Calculated properties

* WB$_{2}$O$_{6}$ (space group P2$_{1}$2$_{1}$2, No. 18): r²SCAN+U+rVV10 shear modulus 28 GPa, Young's modulus 70 GPa
* PbBi$_{2}$O$_{4}$ (space group I4/mmm, No. 139): optB86b-vdW formation energy -1.1 eV/atom